formula & symmetry & system & method & remark & result \\
\hline
monoclinic C18H5 & P2/m, #10 & - & HSE06 hybrid DFT & - & calculated band gap 0.8 eV \\
orthorhombic Ga4NiDy & Cmcm, #63 & - & r²SCAN, from the Fermi surface & - & mean plasma frequency 4.81 eV \\
ScTiNbB6 & P6mm & - & r2SCAN meta-GGA & - & resistivity at 300 K 14 μΩ cm \\
hexagonal GaInSe3 & P61, #169 & - & evGW0 from r²SCAN & - & least direct gap by evGW0 2.72 eV \\
triclinic Bi6PbO12 & P-1, #2 & - & r2SCAN meta-GGA & - & shear modulus 27 GPa; Young's modulus 74 GPa \\
Na3Fe2RhAs3 & Pmmn & - & r2SCAN meta-GGA & - & shear modulus 29 GPa; Young's modulus 72 GPa \\
monoclinic Be4HgI10 & C2/m, #12 & - & r2SCAN meta-GGA & - & volume 39 Å³ per atom \\
tetragonal Pd6ZrSc & I4mm, #107 & - & r2SCAN meta-GGA & - & phonon-limited resistivity at 300 K along the best direction in r2SCAN, with any correction for spin-orbit coupling 12.66 μΩ cm \\
tetragonal Pb4CaSe5 & I4/m, #87 & temperature: 300 & r²SCAN+rVV10 & - & lattice thermal conductivity in its best direction at 300 K by the Boltzmann equation in r2SCAN 1.60 W/(m K); mean lattice thermal conductivity with one isotope of each element at 300 K by the Boltzmann equation in r2SCAN 1.49 W/(m K); share of the heat-carrying phonons' scattering that is by four-phonon collisions at 300 K by the Boltzmann equation in r2SCAN 10.5 %; free path beyond which half of the heat is carried at 300 K by the Boltzmann equation in r2SCAN 26.6 nm; lattice thermal conductivity along a at 300 K by the Boltzmann equation in r2SCAN 1.44 W/(m K); lattice thermal conductivity along b at 300 K by the Boltzmann equation in r2SCAN 1.44 W/(m K) \\
orthorhombic Fe2Mn2AsS & Cmcm, #63 & - & r2SCAN meta-GGA & the magnetic order is undecided & net magnetic moment 1.1 μB per atom \\
Cu2MgO4 & P2/c & - & r²SCAN+U & - & density 4.72 g/cm³ \\
rhombohedral MgAgLuTe3 & R3m, #160 & - & r2SCAN meta-GGA & - & volume 32 Å³ per atom \\
Pb3CrO6 & P21 & - & HSE06 hybrid DFT & - & volume 18 Å³ per atom \\
(221) A15 Mo3Ge surface & Pm-3n, #223 & - & DFT (PBEsol) & - & work function 4.3 eV \\
LaAsS3 & Pna21 & - & r²SCANh & - & formation energy -1.4 eV per atom \\
orthorhombic IrNiFe2TaTi3As4 & Pmm2, #25 & - & r2SCAN meta-GGA & - & electronic permittivity 19.24; lowest optical vibration at Γ 77 cm⁻¹; highest vibration at Γ, with the longitudinal shift 380 cm⁻¹ \\
tetragonal AlInN2 & P-4m2, #115 & temperature: 300 & Boltzmann equation in the hybrid HSE06 & - & mean lattice thermal conductivity in HSE06 at 300 K 115.0 W/(m K); lattice thermal conductivity in its worst direction at 300 K by the Boltzmann equation in HSE06 83.52 W/(m K); ratio of the best direction's lattice thermal conductivity to the worst's at 300 K by the Boltzmann equation in HSE06 1.56; mean width of the phonons, as a share of their frequency, at 300 K by the Boltzmann equation in HSE06 0.30 %; share of the lattice thermal conductivity that is tunnelling between modes at 300 K by the Boltzmann equation in HSE06 0.00 % \\
(11-20) rhombohedral Fe2Li2KRb3F12 surface & R3m, #160 & - & r2SCAN meta-GGA & - & surface energy 0.4 J/m² \\
rhombohedral Fe8MnZr3 & R3m, #160 & - & r2SCAN meta-GGA & - & bulk modulus 142 GPa \\
cubic PdFe3 & Fm-3m, #225 & - & r2SCAN meta-GGA & - & net magnetic moment 2.3 μB per atom \\
KAuAl2Te4 & I41/acd & temperature: 300 & r2SCAN meta-GGA & - & lattice thermal conductivity in its best direction at 300 K by the Boltzmann equation in r2SCAN 0.38 W/(m K); mean lattice thermal conductivity with one isotope of each element at 300 K by the Boltzmann equation in r2SCAN 0.30 W/(m K); share of the heat-carrying phonons' scattering that is by four-phonon collisions at 300 K by the Boltzmann equation in r2SCAN 29.6 %; free path beyond which half of the heat is carried at 300 K by the Boltzmann equation in r2SCAN 4.5 nm; lattice thermal conductivity along a at 300 K by the Boltzmann equation in r2SCAN 0.27 W/(m K); lattice thermal conductivity along b at 300 K by the Boltzmann equation in r2SCAN 0.27 W/(m K) \\
Ba2CuO3 & P42/mmc & - & r²SCAN+U & - & bulk modulus 94 GPa \\
monoclinic AgNa4PO4 & P21/c, #14 & - & r2SCAN meta-GGA & - & bulk modulus 35 GPa \\
tetragonal Pt3SrSi & P4mm, #99 & - & DFT (PBEsol) & - & bulk modulus 146 GPa \\